DFT results

Crystal & Symmetry & System & Theory & Remark & Result \\
\hline
TaTiW$_2$Mo$_2$ & I4/mmm & - & HSE06 & - & density of states within about 0.4 eV of the Fermi level 0.669 states/eV per atom \\
Mn3FeCo2Ni6 & Pmm2 & +1% biaxial strain in the (001) plane & PBEsol & - & density of states within about 0.4 eV of the Fermi level 1.247 states/eV per atom; spin polarisation near the Fermi level 14.08 %; largest spin moment on one atom 2.788 μB; energy relative to the unstrained cell 2.974 meV/atom; mean in-plane stress, positive in tension 4.346 GPa \\
Nb$_3$Ru$_5$Ni$_4$ & Pmmm & -1% biaxial strain in the (100) plane & PBEsol & - & density of states within about 0.4 eV of the Fermi level 0.830 states/eV per atom; energy relative to the unstrained cell 3.312 meV/atom; mean in-plane stress, positive in tension -4.077 GPa \\
Hf$_3$TaS$_5$Te$_3$ & P3m1 & - & r²SCAN+rVV10 & - & density of states within about 0.4 eV of the Fermi level 0.327 states/eV per atom \\
Pd$_2$Ni & I4/mmm & spins alternating (001) planes & HSE03 & doubtful: the run may have ended in a false, metastable or unconverged electronic or spin state & density of states within about 0.4 eV of the Fermi level 0.402 states/eV per atom; largest spin moment on one atom 1.329 μB \\
La3Co2Sn7 & Cmmm & - & WC & - & density of states within about 0.4 eV of the Fermi level 0.619 states/eV per atom \\
InB$_7$P$_6$As$_2$ & P3m1 & +1.6% biaxial strain in the (0001) plane & r²SCAN+D3(BJ) & - & density of states within about 0.4 eV of the Fermi level 0.109 states/eV per atom; energy relative to the unstrained cell 7.861 meV/atom; mean in-plane stress, positive in tension 5.796 GPa \\
AgFe$_2$SbTe$_4$ & Aem2 & +2.4% biaxial strain in the (001) plane, other dimensions held & PBEsol & - & density of states within about 0.4 eV of the Fermi level 0.805 states/eV per atom; spin polarisation near the Fermi level 2.15 %; largest spin moment on one atom 2.821 μB; energy relative to the unstrained cell 9.273 meV/atom; mean in-plane stress, positive in tension 2.024 GPa \\
ZrMo$_2$SnSe$_8$ & P2/m & at 4 GPa & GFN1-xTB (tight binding) & - & density of states within about 0.4 eV of the Fermi level 0.513 states/eV per atom \\
Cu$_{12}$Zn$_3$Sn & P4/mmm & on the lattice of Ag12Zn3Sn & r2SCAN & - & density of states within about 0.4 eV of the Fermi level 0.344 states/eV per atom \\
Ge$_{10}$SiC & Cm & at 2 GPa & GFN1-xTB (tight binding) & - & density of states within about 0.4 eV of the Fermi level 0.118 states/eV per atom \\
Ta2Mn3Au & P63/mmc & - & HSE06 & - & density of states within about 0.4 eV of the Fermi level 0.538 states/eV per atom \\